compound  symmetry  case  functional  calculated bandgap energy [eV]  observed
In<sub>3</sub>Se<sub>4</sub>  R-3m, rhombohedral  -2.4% strain applied along the [1-100] axis  HSE12s  0.00  In3Se4 (phase not stated): optical gap 0.55 eV (approximate, self-doped n-type)
Cr<sub>2</sub>ScGe<sub>2</sub>  I4/mmm, tetragonal  -1.5% isotropic strain within the (001) plane  PBEsol  0.00  -
Ta2Sn3Te10  P-3m1  -  HSE06  0.00  -
pyrite-type PbO<sub>2</sub>  -  +2% strain applied along the [111] axis  LDA  0.00  unstrained PbO2 (β, P42/mnm): optical gap 1.7 eV
C6H10Br2N2Pt  P21/c  -  HSE06+D3  3.99  -
C<sub>12</sub>H<sub>12</sub>N<sub>2</sub>Te<sub>2</sub>  P-1, triclinic  under 1.5 GPa pressure  B3PW91  2.49  -
ordered Cd<sub>0.75</sub>Hg<sub>0.25</sub>Se  Pm, monoclinic  -2.4% isotropic strain within the (100) plane  PBE0  1.72  -
Cd<sub>4</sub>PbTe<sub>5</sub>  R3m, rhombohedral  -  HSE06  1.57  -
C<sub>4</sub>H<sub>14</sub>F<sub>2</sub>CoN<sub>2</sub>O<sub>6</sub>  P2<sub>1</sub>/c, monoclinic  -  PBEsol  0.55  -
Sn<sub>4</sub>Ni<sub>3</sub>Pt<sub>2</sub>  P3m1, trigonal  -  LDA  0.00  -
C<sub>22</sub>H<sub>15</sub>F<sub>2</sub>O<sub>6</sub>P  P1, triclinic  -  HSE06+D3(BJ)  4.60  -
ordered Hf<sub>0.5</sub>Ti<sub>1.5</sub>CSe  P3m1, trigonal  -  HSE12s  0.00  -
In2AlP2As  I4/mmm  -  HSE06  0.00  -
Ir<sub>3</sub>Ta<sub>4</sub>  P6/mmm, hexagonal  -  AM05  0.00  -
Cd<sub>5</sub>HgSe<sub>3</sub>Te<sub>3</sub>  Pm, monoclinic  -  HSE06  0.76  -
PtRb<sub>2</sub>C<sub>6</sub>N<sub>6</sub>  P-31m, trigonal  in the K<sub>2</sub>PtC<sub>6</sub>N<sub>6</sub> lattice  HSE06  7.43  -